[r2SCAN] Al28Ta3O45 (space group P321): misfit strain for the best simple symmetry-preserving match to SrTiO3(111) = 0.1 %